When Pb2SSe in P4/mmm is calculated with PET-OMat-S (machine-learned potential), the energy relative to the Pmmm structure is 5.95 meV/atom.

We ran revPBE+D3 on CsPbI2Br in P4/mmm (remark: doubtful) and found that its energy relative to the Pmmm structure is -37.15 meV/atom.

When Mg3ZnO4 in Cmmm is calculated with LAK, the energy relative to the Pmmm structure is -0.48 meV/atom.

When orthorhombic RbPbI2Br in No. 47 (started as P21/m) is calculated with r²SCAN (remark: doubtful: it includes the strain energy of another functional's geometry), the energy relative to the Pmmm structure is -0.03 meV/atom.